Computed values

According to DFT-PBEsol, CaMgIn6 (#225) has a net magnetic moment of 0.00 μB per atom.
At the r2SCAN+D4 level, BiSeBr (#62) shows a net magnetic moment of 0.00 μB per atom.
According to DFT (r2SCAN), CsCN (#59) has a net magnetic moment of 0.00 μB per atom.
At the DFT (r2SCAN) level, AuCrGeS4 (#10) shows a net magnetic moment of 0.00 μB per atom.